Calculated properties

hexagonal cadmium selenide, 1 GPa / r²SCAN / relative volume change -1.831 %
C40 CrSi2 in P6222, at 5 GPa / r²SCAN / relative volume change -2.149 %
B3N2As in P3m1, no. 156, 8 GPa / r²SCAN / relative volume change -3.159 %
In2AlAs2Sb in I-4m2, no. 119, 1.5 GPa / r²SCAN / relative volume change -2.480 %